Computed values

crystal; case; theory; remark; result
BuPO3H2 adsorbed on amorphous Si2N2O with 1.7 NH2, 3.4 OH and 3.4 NH per nm²; non-dissociative adsorption, θ = 0.85 nm⁻²; ωB97M-V//r2SCAN+rVV10; "not checked against measurements; one small patch, and a learned potential made the glass; the surface is metastable, as it has a lower form"; adsorption energy E_ads (negative = exothermic) -1.53 eV
amorphous InGaZnO4; "O atom (bonded to 1 In and 2 Ga; 2.02 Å from the defect) at an O vacancy (charge +2; the missing O was bonded to 1 In, 2 Ga and 1 Zn; nearest metals Ga at 2.2 Å, Ga at 2.2 Å, In at 2.3 Å, Zn at 2.7 Å and In at 3.3 Å)"; LAK on r2SCAN geometries; "such values missed their lab check; a learned potential made the glass"; ¹⁷O NMR quadrupolar coupling parameter C_Q 4.38 MHz
gas-phase dissociative electron attachment e⁻ + GeH2(SMe2) → GeH2⁻ + Me2S; -; PBE0-D3(BJ)//ωB97X-D3(BJ); not checked against measurements; thermochemical onset at 0 K -0.06 eV
an extra Na atom in amorphous TiO2; charge +1, mean over cells; RPA on r2SCAN's orbitals; "not checked against measurements; a learned potential made the glass; from 1 of 3 cells"; barrier change versus r2SCAN for 10 Å migration from the most stable site 0.00 eV
gas-phase ion-pair dissociation e⁻ + GeH(SiH3) → Ge(SiH3)⁺ + H⁻ + e⁻; -; r2SCAN-D4//ωB97X-D3(BJ); not checked against measurements; thermochemical onset at 0 K 9.84 eV
gas-phase reaction AlMe(NMe2)2 → Al(NMe2)2 + Me; -; a collision-limit estimate on PBE0-D3(BJ); not checked against measurements; "log10 of an upper bound on the high-pressure rate constant in s⁻¹ at 200 °C -19.5; log10 of an upper bound on the high-pressure rate constant in s⁻¹ at 300 °C -13.0; log10 of an upper bound on the high-pressure rate constant in s⁻¹ at 400 °C -8.4"
gas-phase dissociation ZnHPh → ZnH + Ph; -; B2GP-PLYP-D3(BJ)//ωB97X-D3(BJ); not checked against measurements; BDE at 0 K 3.58 eV
amorphous oxide with a metal composition of In:Ga:Zn = 1:3:6; O atom (bonded to 1 In, 1 Ga and 2 Zn at 2.01 to 2.21 Å), defect-free, melt-quenched sample 4; r2SCAN with semicore states; "such values missed their lab check; a learned potential made the glass"; ¹⁷O NMR quadrupolar coupling parameter C_Q -2.26 MHz
reaction Ru(EtCp)* + O* → Ru(cyclo[C(CH2CH2)CHCHCHCH])* + OH* on Ru(10-11); -; optB88-vdW//rev-vdW-DF2; this method puts whole depositions too far uphill; ΔEr (each adsorbed species calculated separately) 0.46 eV
(0001)-oriented wurtzite GaN between short-circuited (110)-oriented RhAl electrodes; 8 cation planes thick, CsCl-type RhAl strained to fit the film, abrupt single-domain model, at the interface that the polarization points away from; r2SCAN+rVV10; "not checked against measurements; the electrode is strained by up to 7.4%"; "vertical distance between the outermost film cations and the electrode's surface plane 2.75 angstrom; buckling of the first electrode layer 0.87 angstrom; Bader charge per unit area of the electrode half nearer the interface 5.76 e/nm²; average net charge on the film's outermost nitrogen atoms from Bader analysis -1.71 e; height of the film's outermost N atom relative to its last cation plane 0.69 angstrom"
α-PbO2-type TiO2 with 1 Y for Ti and 1 Cl for O in 8 formula units; lowest arrangement found, stress-free, space group P1; r2SCAN+rVV10; "not checked against measurements; the α-PbO2-type cell is partly reconstructed; functionals give different forms of the α-PbO2-type cell; the α-PbO2-type cell's phonons weren't tested"; "smallest lattice constant 4.809 angstrom; middle lattice parameter 4.996 angstrom; longest unit-cell edge 5.605 angstrom; volume per formula unit 33.54 Å3; largest deviation of an atom from its ideal position 0.83 angstrom"
w-aluminum nitride; point defect Mo(i), neutral defects, 1 × 10²⁰ cm⁻³, 300 K, RTA; r2SCAN + T-matrix and Boltzmann transport; this method missed its lab check; "phonon frequency at 50% cumulative lattice thermal conductivity 3.0 THz; phonon mean free path at 50% cumulative thermal conductivity 430 nm"